According to r2SCAN, Ti2Rh4SiGe [Cmmm] (-0.75% biaxial strain in the (001) plane) has a lowest optical phonon frequency at Γ (imaginary shown as negative) of 18.77 cm⁻¹.
According to LDA, TiRu2Sn [Fm-3m] (on the lattice of ZrRu2Sn) has a lowest optical phonon frequency at Γ (imaginary shown as negative) of 167.8 cm⁻¹.
At the PBEsol level, Cu2STe2 [C2/m, No. 12] (+3% biaxial strain in the (001) plane) shows a lowest optical phonon frequency at Γ (imaginary shown as negative) of 35.73 cm⁻¹.
At the PBEsol level, BeBi2Cs4 [R-3m, No. 166] shows a lowest optical phonon frequency at Γ (imaginary shown as negative) of 20.22 cm⁻¹.
According to PBEsol, FeMnNb4Ta4 [Cmmm, No. 65] has a lowest optical phonon frequency at Γ (imaginary shown as negative) of 74.17 cm⁻¹.
According to r2SCAN+D3(BJ), BiCl6Rh [C2, No. 5] (on the lattice of BiRhBr6) has a lowest optical phonon frequency at Γ (imaginary shown as negative) of -29.17 cm⁻¹.
According to PBEsol, MoTa2Ti [Fm-3m, No. 225] has a lowest optical phonon frequency at Γ (imaginary shown as negative) of 116.4 cm⁻¹, an electron-phonon coupling constant λ of 1.007 and an electron MFP at room temperature of 2.433 nm.
At the r2SCAN level, AlAs2B [R3m, No. 160] (-1% uniaxial strain along [1-100]) shows a lowest optical phonon frequency at Γ (imaginary shown as negative) of 95.31 cm⁻¹.
According to PET-MAD-S 1.6 (machine-learned potential), AgF5Fr [C2/m, No. 12] has a lowest optical phonon frequency at Γ (imaginary shown as negative) of -57.75 cm⁻¹.
At the r2SCAN level, Bi3CuHf2 [P-4m2, No. 115] shows a lowest optical phonon frequency at Γ (imaginary shown as negative) of 51.95 cm⁻¹.
At the vdW-DF-cx level, Mg2SnZnO4 [Pmm2] shows a lowest optical phonon frequency at Γ (imaginary shown as negative) of 81.75 cm⁻¹.
At the HSE06 level, PbPd5 [C2/m, No. 12] shows a lowest optical phonon frequency at Γ (imaginary shown as negative) of 77.43 cm⁻¹.
According to PBEsol, PbSi5C4Ge2 [P3m1] has a lowest optical phonon frequency at Γ (imaginary shown as negative) of 26.92 cm⁻¹.
According to PBEsol, As2Ca2Sr [P-3m1, No. 164] (+2.4% biaxial strain in the (0001) plane) has a lowest optical phonon frequency at Γ (imaginary shown as negative) of 97.78 cm⁻¹, an average electronic part of the relative permittivity of 7.732, a polarization-averaged long-wavelength refractive index of 2.781 and a birefringence (n_e − n_o) of 0.133.
According to rVV10, LaBrI2 [Cmcm] (+3% biaxial strain in the (010) plane, other dimensions held) has a lowest optical phonon frequency at Γ (imaginary shown as negative) of 43.95 cm⁻¹.
According to rev-vdW-DF2, Al [Cmcm, No. 63] has a lowest optical phonon frequency at Γ (imaginary shown as negative) of 131.9 cm⁻¹.